Q: What does r²SCAN give for triclinic Na$_{8}$Ti$_{5}$O$_{14}$ (P$\bar{1}$)?
A: The formation energy is -2.75 eV/atom.
Measurements on Na8Ti5O14 (phase not stated) find a formation enthalpy of -1750 kcal/mol (298 K).